platinum thermal ALD on Pt(111), metal precursor Pt(CH3)2(CO)2, co-reactant 1,3-C6H8 (1,3-cyclohexadiene), doses: 10 Pa for 2 s then 100 Pa for 10 s, with 5 s purges, chd: 1,3-cyclohexadiene | a mean-field microkinetic model on r²SCAN+rVV10//rev-vdW-DF2 (worse than guessing on published processes) (remark: this model missed its lab check; the model has no sink for the precursor's carbon, so any that stays limits growth; no growth of Pt, with solid C favoured; that may be false, as this functional puts deposition too far uphill) | net Pt growth per cycle (400 °C): 0.00 atoms/nm²